compound & space group & method & calculated excess of the least direct gap over the band gap by G0W0, before the exciton [eV] \\
\hline
monoclinic RbBaNbO$_4$ & P2$_1$/c & G0W0@r2SCAN & 0.00 \\